Computed values

Within QSGW, silicon monoselenide (SiSe) (space group Pnma, #62) is found to have a lowest direct quasiparticle bandgap at the QSGW level of 1.08 eV.
lithium niobite (LiNbO2) (space group P63/mmc, #194) was studied in QSGW, where its lowest direct quasiparticle bandgap at the QSGW level equals 2.72 eV.
magnesium zirconium trioxide (MgZrO3) (space group R-3, #148) was studied in QSGW, where its lowest direct quasiparticle bandgap at the QSGW level equals 8.35 eV.
Within QSGW, Ag2MgGeTe4 (space group I-4, #82) is found to have a lowest direct quasiparticle bandgap at the QSGW level of 1.60 eV.
Within QSGW, rock-salt barium monotelluride (space group Fm-3m, #225) is found to have a lowest direct quasiparticle bandgap at the QSGW level of 3.93 eV.
BaAg2GeS4 (space group I-42m, #121) was studied in QSGW, where its lowest direct quasiparticle bandgap at the QSGW level equals 2.94 eV.
ordered Ta0.5Nb0.5O2 (space group C2/m, #12) was studied in QSGW, where its lowest direct quasiparticle bandgap at the QSGW level equals 1.77 eV.
CaSn(BO3)2 (space group R-3, #148) was studied in QSGW, where its lowest direct quasiparticle bandgap at the QSGW level equals 8.91 eV.
Within QSGW, Tl2ZrTe3 (space group P21/m, #11) is found to have a lowest direct quasiparticle bandgap at the QSGW level of 0.81 eV.
Within QSGW, Al4As3N (space group P-43m, #215) is found to have a lowest direct quasiparticle bandgap at the QSGW level of 1.36 eV.
Within QSGW, CuZn2AlTe4 (space group I-42m) is found to have a lowest direct quasiparticle bandgap at the QSGW level of 2.95 eV.
Bi2TeS2 (space group R3m, #160) was studied in QSGW, where its lowest direct quasiparticle bandgap at the QSGW level equals 1.35 eV.
Within QSGW, Ag2CdSnTe3S (space group Cm) is found to have a lowest direct quasiparticle bandgap at the QSGW level of 1.01 eV.
ordered Hf0.25Zr0.75O2 (space group I-42m, #121) was studied in QSGW, where its lowest direct quasiparticle bandgap at the QSGW level equals 7.49 eV.
Cd3BeS4 (space group I-42m) was studied in QSGW, where its lowest direct quasiparticle bandgap at the QSGW level equals 3.63 eV.
LaRhS3 (space group Pnma) was studied in QSGW, where its lowest direct quasiparticle bandgap at the QSGW level equals 1.43 eV.